DFT results

an extra Na atom in amorphous W2N, relaxed from the largest voids, mean over sites; PBEsol on r2SCAN geometries (remark: not checked against measurements; a learned potential made the glass); solution energy with bulk sodium as the reference state 0.88 eV
hydrogen-free silicon oxycarbide glass with 9 atomic percent carbon (simulated as Si42C10O64), one HF molecule, at one cell's lowest site, centred 2.51 Å from the nearest atom of the undisturbed glass, closest contact H to O 1.59 Å; rev-vdW-DF2 on r2SCAN+rVV10 geometries (remark: not checked against measurements; the glass is a bond-switching model; for the intact gas, which may also react with the glass); solution energy E_sol (gas-phase reference, negative = bound) -0.53 eV
organosilicate glass (SiCOH) with one methyl group to three Si (modelled as Si30C10O55H30), one HCl molecule, at one cell's lowest site, centred 2.72 Å from the nearest atom of the undisturbed glass, closest contact H to O 1.79 Å; r2SCAN on r2SCAN+rVV10 geometries (remark: not checked against measurements; the glass is a bond-switching model); solution energy E_sol (gas-phase reference, negative = bound) -0.25 eV
excess Mg atom in non-crystalline Si3N4, charge 0, mean over cells' lowest sites; HSE06 on r2SCAN geometries (remark: not checked against measurements; a learned potential made the glass; the guest binds to a flaw of the glass in some cells); solution energy relative to a free Mg atom -2.57 eV
tetragonal CuAl2 (I4/mcm), chromium incorporated on the copper sublattice (Cr_Cu); optB86b-vdW on r2SCAN geometries (remark: not checked against measurements); heat of solution of chromium (references: bulk Cr and bulk Cu) 1.03 eV
Ge_i in a-SiN:H ([H] = 20 at.%), charge +4, Fermi level at mid-gap, mean over cells' lowest sites; r2SCAN+rVV10 on r2SCAN geometries (remark: not checked against measurements; the glass is a bond-switching model; the guest binds to a flaw of the glass in some cells); solution energy with bulk germanium as the reference state 8.54 eV; solution energy relative to a free Ge atom 4.48 eV
an extra Y atom in amorphous SiO2, charge +2, Fermi level at mid-gap, mean over cells' lowest sites; HSE06 on r2SCAN geometries (remark: not checked against measurements; a learned potential made the glass; charge or spin leaves the guest in some cells); solution energy relative to a free Y atom -4.60 eV
cubic Mo3Si (Pm-3n), bound O–vacancy pair, with the vacancy on the Mo site,, O next to 1 Si and 2 Mo, including the vacancy's formation, O taken from O2 gas, removed Mo referred to the pure element; r2SCAN+rVV10 on rescaled r2SCAN geometries (remark: not checked against measurements); solution energy E_sol excluding zero-point energy 0.68 eV; zero-point-corrected dissolution energy (zero-point term from r²SCAN) 0.70 eV
excess La atom in non-crystalline La2O3, charge +3, Fermi level at mid-gap, mean over cells' lowest sites; PBEsol on r2SCAN geometries (remark: not checked against measurements; a learned potential made the glass; the glass settled further in some cells; this method may prefer other sites); solution energy with bulk lanthanum as the reference state -5.55 eV; solution energy relative to a free La atom -10.29 eV
OSG (SiCOH) with a Si-CH2-Si to Si-O-Si ratio of 1:3 (Si32C16O48H32 cell), one HCl molecule, at one cell's lowest site, centred 2.99 Å from the nearest atom of the undisturbed glass, closest contact H to O 1.77 Å; rev-vdW-DF2 on r2SCAN+rVV10 geometries (remark: not checked against measurements; the glass is a bond-switching model); solution energy E_sol (gas-phase reference, negative = bound) -0.54 eV
Cu (Fm-3m), B trapped at a vacancy, B next to 12 Cu, including the vacancy's formation, B taken from α-rhombohedral B; PBEsol on rescaled r2SCAN geometries (remark: not checked against measurements); solution energy E_sol excluding zero-point energy 1.76 eV
hydrogenated amorphous silicon, with 10% H (modelled as H12Si108), one H2 molecule, at one cell's lowest site, centred 2.51 Å from the nearest atom of the undisturbed glass, closest contact H to H 2.24 Å; r2SCAN on r2SCAN+rVV10 geometries (remark: not checked against measurements; a learned potential made the glass; bonds of the glass change); solution energy E_sol (gas-phase reference, negative = bound) 0.26 eV